Computed values

We ran r2SCAN on HSE06 geometries on a vanadium dopant on a Si site adjacent to a F dopant on a C site in 4H-SiC (4H polytype, charge +3, spin 1/2, on the quasi-cubic site of C and the quasi-cubic site of Si, about C1 symmetry, nucleus: Si with 4 C at 1.85 to 1.95 Å and 1 V at 2.58 Å, 2.58 Å from the atom with the most spin) and found that its N↑ − N↓ in the atom's Voronoi cell is 0.009 electrons.